Computed values

| Crystal | System | Method | Remark | Result |
|---|---|---|---|---|
| corundum (Al2O3) | Pd incorporated on the Al sublattice, charge -1, spin 1, about C3 symmetry, nucleus: Al with 6 O at 1.89 to 1.95 Å, 2.68 Å from the atom with the most spin | HSE | - | quadrupole coupling eQVzz/h of ²⁷Al 2.10 MHz; field-gradient asymmetry η 0.00; net spin on the atom (in its Voronoi cell) -0.003 electrons; net s spin on the atom (in its PAW sphere) -0.001 electrons; net p spin on the atom (in its PAW sphere) -0.001 electrons; net d spin on the atom (in its PAW sphere) -0.001 electrons |
| AlN | Mg incorporated on the Al sublattice neighboring a N vacancy defect, charge -1, spin 1/2, about Cs symmetry, nucleus: Al with 3 N at 1.90 Å, with the most spin | PBEsol on HSE06 geometries | the sign means little, as η is near 1 | quadrupole coupling eQVzz/h of ²⁷Al 3.58 MHz |